First-principles data

compound & symmetry & theory & remark & energy of mixing from NaKCl2 and NaKH2 in the P4/mmm structure [meV/atom] \\
\hline
Cl3 H1 K2 Na2 & I4/mmm, no. 139 & RPBE & doubtful: the cell and its end members may not have kept one structure & 20.63 \\